{"compound": "single interstitial Zr atom in a-ZrB2", "system": "starting positions at the largest voids, after relaxation, mean over sites", "method": "r²SCAN", "remark": "this method missed its lab check; a learned potential made the glass; the glass settled further at some sites; single hops understate the barrier to diffusion", "lowest single-hop migration barrier [eV]": 2.50, "E_sol at the saddle point of the easiest hop, referenced to bulk Zr [eV]": 3.07}
{"compound": "single interstitial Bi atom in a-Ru50Ta50", "system": "starting positions at the largest voids, after relaxation, mean over sites", "method": "RPBE on r²SCAN geometries", "remark": "the same calculation in r2SCAN missed its lab check; a learned potential made the glass; some hops don't start from their lowest state; single hops understate the barrier to diffusion", "lowest single-hop migration barrier [eV]": 0.96}
{"compound": "single interstitial B atom in a-TiB2", "system": "starting positions at the largest voids, after relaxation, mean over sites", "method": "r²SCAN", "remark": "this method missed its lab check; a learned potential made the glass; the glass settled further at some sites; single hops understate the barrier to diffusion", "lowest single-hop migration barrier [eV]": 1.24, "E_sol at the saddle point of the easiest hop, referenced to bulk B [eV]": 0.96}
{"compound": "single interstitial Mg atom in a-Ta75Si25", "system": "starting positions at the largest voids, after relaxation, mean over sites", "method": "PBEsol on r²SCAN geometries", "remark": "the same calculation in r2SCAN missed its lab check; a learned potential made the glass; other atoms move most in some hops; single hops understate the barrier to diffusion", "lowest single-hop migration barrier [eV]": 0.95, "E_sol at the saddle point of the easiest hop, referenced to bulk Mg [eV]": 3.40}
{"compound": "an extra B atom in amorphous Ru50Ti50", "system": "relaxed from the largest voids, mean over sites", "method": "PBEsol on r²SCAN geometries", "remark": "the same calculation in r2SCAN missed its lab check; a learned potential made the glass; single hops understate the barrier to diffusion", "lowest single-hop migration barrier [eV]": 0.89}
{"compound": "single interstitial Pd atom in a-W2C", "system": "starting positions at the largest voids, after relaxation, mean over sites", "method": "RPBE on r²SCAN geometries", "remark": "the same calculation in r2SCAN missed its lab check; a learned potential made the glass; the glass settled further at some sites; single hops understate the barrier to diffusion", "lowest single-hop migration barrier [eV]": 1.92}
{"compound": "single interstitial Ta atom in a-Zr41Si11N48", "system": "starting positions at the largest voids, after relaxation, mean over sites", "method": "RPBE on r²SCAN geometries", "remark": "the same calculation in r2SCAN missed its lab check; a learned potential made the glass; other atoms move most in some hops; some hops don't start from their lowest state; the glass settled further at some sites; single hops understate the barrier to diffusion", "lowest single-hop migration barrier [eV]": 1.23, "E_sol at the saddle point of the easiest hop, referenced to bulk Ta [eV]": 1.82}
{"compound": "single interstitial Ag atom in a-Ir45Ta55", "system": "starting positions at the largest voids, after relaxation, mean over sites", "method": "PBEsol on r²SCAN geometries", "remark": "the same calculation in r2SCAN missed its lab check; a learned potential made the glass; other atoms move most in some hops; single hops understate the barrier to diffusion", "lowest single-hop migration barrier [eV]": 2.19}